Simulation summary

- α-quartz silicon dioxide (No. 154), substitutional Cr impurity at the Si site, net charge 0, spin quantum number 1, approx. C2 local symmetry: DFT-HSE06 total spin-up minus spin-down population of the Cr atoms 1.81 electrons, total spin-up minus spin-down population of the O atoms 0.17 electrons, total spin-up minus spin-down population of the Si atoms 0.02 electrons
- monoclinic hafnium dioxide (No. 14), substitutional Au impurity at the Hf site, charge -2, spin 1/2, about C1 symmetry, nucleus: O with 2 Hf at 1.99 to 2.06 Å and 1 Au at 2.08 Å, 2.08 Å from the atom with the most spin: DFT-HSE06 smallest-magnitude principal value of the ¹⁷O hyperfine tensor -55.4 MHz, intermediate-magnitude principal value of the ¹⁷O hyperfine tensor -56.1 MHz, ¹⁷O A-tensor eigenvalue of largest magnitude -111 MHz, core spin-polarisation contribution to A_iso(¹⁷O) 14.8 MHz
- amorphous phase of In-Ga-Zn-O with 5:1:3 cation stoichiometry, O atom (neighbours Zn at 1.98 Å (which has 4 O), In at 2.14 Å (5 O), In at 2.20 Å (5 O), In at 2.27 Å (6 O); 2.69 Å from the defect) at an O vacancy holding one H (charge +1; as H on metal; the missing O was bonded to 3 In and 1 Ga; nearest metals Ga at 1.8 Å, In at 2.2 Å, In at 2.3 Å, In at 2.3 Å and In at 3.4 Å): LAK on r2SCAN geometries (remark: such values missed their lab check; a learned potential made the glass) NQCC C_Q for ¹⁷O 2.76 MHz, asymmetry ηQ of the quadrupole coupling tensor 0.54
- Co/Si-terminated CoSi2(110) with adsorbed SiF: RPBE//rev-vdW-DF2 (remark: the same calculation in rev-vdW-DF2 missed its lab check) formation energy (gas-phase references: HF, SiH4, H2) -1.65 eV
- H–Si bond cleavage in adsorbed SiH on Mo(321), leaving H* and Si*: r2SCAN+rVV10//rev-vdW-DF2 (remark: the same calculation in rev-vdW-DF2 missed its lab check) activation barrier relative to the adsorbed reactant 0.04 eV
- zinc-blende Si0.5Ge0.5, substitutional Rh impurity at the Si site, ordered phase of the alloy, minimum-energy defect configuration at each q: DFT-HSE06 (remark: the same atoms are lower as another defect; the spin is unsure; not checked against measurements) Ω_rel for q = -1 with EF at the valence-band maximum -2.7 Å^3, charge-state -1 relaxation volume, Fermi level pinned to the conduction band edge 0.1 Å^3, lowest (most negative or least positive) strain derivative of the formation energy among defect orientations, (001) biaxial tension, charge state -1, Fermi level at the valence band maximum -64 meV/%, (dE_f/dε_∥)_max over orientations, (001) biaxial strain, tension positive, q = -1, EF = E_VBM 60 meV/%, minimum ∂E_form/∂ε over orientations, uniaxial tension along [110] with lateral relaxation, charge state -1, Fermi level at Ev -122 meV/%, max. dE_f/dε over orientations (uniaxial stress ∥ [110], tensile ε > 0, q = -1, EF = E_VBM) 60 meV/%
- hydroxylated monoclinic ZrO2(001), with 7.5 bridging OH per nm², reaction O-H* + Hf(NEtMe)4 → O-Hf(NEtMe)3* + HNEtMe (first ligand exchange), calculated in a cell of 1.07 square nanometers: r2SCAN+rVV10 (remark: this method missed its lab check on barriers; crowded by its periodic images) Ea (from the adsorbed state) 0.07 eV, ΔE‡ relative to separated reactants -2.30 eV, reverse activation barrier Ea,r with respect to the adsorbed products 0.27 eV
- AlH3 adsorbed on Al/Ni-terminated NiAl(110): optB88-vdW//rev-vdW-DF2 (remark: the same calculation in rev-vdW-DF2 missed its lab check) adsorption energy ΔE_ads (exothermic negative) -2.01 eV, reaction energy for formation from Al(s) and H2(g) -0.81 eV
- Re adatom on a free-standing 1T-PtSe2 monolayer containing a single top-layer Se vacancy: HSE06+rVV10 on r2SCAN+rVV10 geometries (remark: the same calculation in r2SCAN+rVV10 missed its lab check; a second code binds it more weakly) ETS − E_free atom for penetration through the sheet -3.16 eV
- cubic diamond (carbon), Cd at a substitutional site, q = -2, no scattering by free electrons or holes: r2SCAN + T-matrix and Boltzmann transport (remark: this method missed its lab check on dopants that give free carriers; rough, as it's largely extrapolated to long waves) lattice thermal conductivity at 300 K for a defect concentration of 1 × 10²¹ cm⁻³ 111 W/mK
- beta-gallia, substitutional C impurity at the O site next to H at an interstitial site, charge 0, spin 1/2, on the O site with 3 Ga at a mean 1.91 Å, about Cs symmetry, nucleus: O with 3 Ga at 1.84 to 1.94 Å, 3.0 Å from the atom with the most spin, mean of 2 alike: PBEsol on HSE06 geometries (remark: this charge is never the stable one) ¹⁷O isotropic hyperfine coupling constant -6.39 MHz, ¹⁷O anisotropic HFCC A_aniso (A∥ = A_iso + 2A_aniso) -3.08 MHz, eQV_zz/h at the ¹⁷O nucleus 6.64 MHz, atomic spin population (Voronoi partitioning) 0.018 electrons
- wurtzite Zn0.67Mg0.33O containing 16.7 at.% beryllium relative to total cations, fully relaxed Zn24Mg16Be8O48 supercell, one special quasi-random structure: r2SCAN+rVV10 (remark: not checked against measurements) thickness-extensional coupling factor squared, k_t² 11.6 %
- aqueous [B(HO2)2(OH)2]⁻, tetrahedral, singlet, ligand bound by 2 O, protonated at O ×2; ligand, in any protonation state: peroxide: ωB97M-V/SMD//B3LYP-D4 with no outer waters highest occupied orbital eigenvalue εH -9.621 eV, LUMO energy (may be a diffuse state) 0.865 eV, solvation energy from a continuum solvent model -297.5 kJ/mol, molecular dipole moment referenced to the center of mass 4.20 D
- anatase TiO2 with 2 Ga for Ti and 1 O vacancy in 8 formula units, lowest arrangement found, stress-free, space group C2/m, the ideal anatase cell's axes a ≤ b, single domain at 0 K and fixed strain: DFT-PBEsol (remark: the same calculation in r2SCAN+rVV10 missed its lab check; the anatase cell is probably only metastable) lowest eigenvalue of ε(0) 18.4, intermediate principal value of the static permittivity tensor 24.1, maximum static dielectric eigenvalue ε_max 37.2
- 4H-SiC (P63mc), interstitial Cu, 4H polytype, charge +1: PBEsol (partly with r2SCAN force constants) + T-matrix (remark: not checked against measurements; the defect's scattering is probably a little low; a weak resonance can come from the cell's size; from a small supercell, whose images affect the defect strongly) resonance frequency for phonon scattering 4.7 THz
- amorphous phase of In-Ga-Zn-O with 3:1:1 cation stoichiometry, Ga atom (bonded to 5 O at 1.84 to 2.13 Å), non-defective cell, melt-quench realization 1: DFT-r2SCAN (remark: such values missed their lab check; a learned potential made the glass) C_Q(⁷¹Ga) -15.0 MHz, asymmetry ηQ of the quadrupole coupling tensor 0.80
- the reaction Al(CH3)2BrCl* → Al(CH3)BrCl* + CH3* on Al-terminated γ-TiAl(110): rev-vdW-DF2 (remark: this method puts whole depositions too far uphill) energy change of the surface reaction, each species adsorbed on its own -0.21 eV
- isolated neutral K–Ge atom pair, pair energy minus the sum of the isolated-atom energies, lowest state found: scalar-relativistic ωB97M-V (remark: not checked against measurements) interatomic potential at 1.1 Å 70.92 eV, interatomic potential at 1.2 Å 47.62 eV, interatomic potential at 1.3 Å 32.13 eV, interatomic potential at 1.4 Å 21.88 eV, interatomic potential at 1.5 Å 15.07 eV, interatomic potential at 1.6 Å 10.48 eV
- clean Cu(111) surface, reaction Hf(OiPr)4 → Hf(OiPr)3* + OiPr* (Hf(OiPr)4 = tetraisopropoxohafnium) at a full inhibitor layer of aniline (bound by aniline → C6H6N* + ½ H2; 5.4 per nm²), less one molecule per cell,, supercell area 1.48 nm², p_gas = 10 Pa: transition-state theory on r2SCAN+rVV10 (remark: not checked against measurements; from a constrained structure, not a true saddle; the final products' energy is unknown; with estimated vibrations) log₁₀ of the net reaction rate per surface site (s⁻¹) at 150 °C, side reactions ignored -36.1, log₁₀ of the net reaction rate per surface site (s⁻¹) at 250 °C, side reactions ignored -30.0, log₁₀ of the net reaction rate per surface site (s⁻¹) at 350 °C, side reactions ignored -25.8
- AlHI(ads) → AlH(ads) + I(ads) on IrAl(110) with mixed Al/Ir termination: r2SCAN+rVV10//rev-vdW-DF2 (remark: the same calculation in rev-vdW-DF2 missed its lab check; a bond is so stretched that an adsorbate may be little more than its pieces; the barrier may be far too high, as the path may not begin at the reactant's lowest pose; DFT didn't follow the whole path; the saddle is mainly another motion than the bond's breaking) activation barrier relative to the adsorbed reactant 0.91 eV
- L12 ZrIr3 (Pm-3m), r2SCAN structure: DFT-PBEsol ρ₀λ product (constant mean free path approximation) 7.94 ×10⁻¹⁶ Ω m²
- isolated neutral Co–Te atom pair, lowest-energy electronic solution found, head-on encounter, energy as ECM: scalar-relativistic LDA (remark: not checked against measurements) classical turning point at 1000 eV 0.620 angstrom, classical turning point at 3000 eV 0.4471 angstrom
- aqueous equilibrium [Cd(OH)3(H2O)2]⁻ ⇌ [Cd(OH)4]²⁻ + H2O + H⁺: PBE0-D3(BJ)/SMD//B3LYP-D4 with 12 explicit outer waters (remark: the same calculation in ωB97M-V/SMD missed its lab check; the method's mean absolute error on like measurements is 2.2 log units) pKa (25 °C) 12.5
- bare α-Al2O3(0001), ordered monolayer of the thiol C10H5F17S (R-SH → RS* + H*, R = 1H,1H,2H,2H-perfluorodecyl, H* on a surface anion), 2.56 molecules per nm², 1 per cell: rev-vdW-DF2 (remark: this kind of calculation missed its lab check; such changes were mostly too negative) coating-induced vacuum level shift without band bending 0.09 eV